With DFT (r2SCAN), we obtain for cubic Re2NaO6 [Fm-3m, cubic] a twice the first moment of the Eliashberg function α²F(ω) in r2SCAN of 759 meV² and an electron-phonon-coupling-weighted log-average phonon energy of 43.7 meV. With DFT (r2SCAN), we obtain for orthorhombic LaGeH [Cmcm, orthorhombic] a twice the first moment of the Eliashberg function α²F(ω) in r2SCAN of 427 meV² and an electron-phonon-coupling-weighted log-average phonon energy of 19.1 meV. Calculations on Li4Si [I4/m] with DFT (r2SCAN) yield a twice the first moment of the Eliashberg function α²F(ω) in r2SCAN of 198 meV² and an ω_log (r2SCAN) of 22.5 meV. With DFT (r2SCAN), we obtain for L12 Al3Y a twice the first moment of the Eliashberg function α²F(ω) in r2SCAN of 177 meV² and an electron-phonon-coupling-weighted log-average phonon energy of 24.1 meV. Calculations on orthorhombic InRh4As3 [Imm2, orthorhombic] with DFT (r2SCAN) yield a twice the first moment of the Eliashberg function α²F(ω) in r2SCAN of 78 meV² and an ω_log (r2SCAN) of 12.0 meV.